Crystal  Theory  Remark  Static dielectric constant
a-ZnSiGeWOx (Zn:Si:Ge:W = 50:30:10:10)  DFT (r2SCAN)  a learned potential made the glass  9.01